| formula | method | remark | E$_{th}$ (thermochemical, 0 K) [eV] |
|---|---|---|---|
| gas-phase dissociative electron attachment e⁻ + GePhCl3 → GeCl3 + Ph⁻ | ωB97M-V//ωB97X-D3(BJ) | not checked against measurements | 2.61 |
| gas-phase dissociative ionization e⁻ + In(CH2tBu)Cl2 → InCl2⁺ + CH2tBu + 2 e⁻ | ωB97M-V//ωB97X-D3(BJ) | not checked against measurements | 10.79 |
| the gas-phase dissociative ionization e⁻ + ZrMeCl3 → ZrCl3 + CH3⁺ + 2 e⁻ | CCSD(T)//ωB97X-D3(BJ) | not checked against measurements | 12.80 |
| gas-phase ion-pair dissociation e⁻ + CHClBr$_2$ → CClBr$_2$⁺ + H⁻ + e⁻ | B2GP-PLYP-D3(BJ)//ωB97X-D3(BJ) | not checked against measurements | 11.19 |
| dissociative electron attachment to gas-phase RuI(CO)$_3$ yielding Ru(CO)$_3$⁻ + I | ωB97M-V//ωB97X-D3(BJ) | not checked against measurements; unsure, as CCSD(T) disagrees | 1.00 |
| gas-phase dissociative electron attachment e⁻ + SnMeI → SnMe + I⁻ | ωB97M-V//ωB97X-D3(BJ) | not checked against measurements | -0.22 |
| gas-phase reaction e + W(OH)$_2$ → OH⁺ + W(OH) + 2e | r²SCAN-D4//ωB97X-D3(BJ) | not checked against measurements; a ground state's spin is unsure | 18.31 |
| gas-phase ion-pair dissociation e⁻ + ScHCl$_2$ → ScCl$_2$⁺ + H⁻ + e⁻ | PBE0-D3(BJ)//ωB97X-D3(BJ) | not checked against measurements | 9.37 |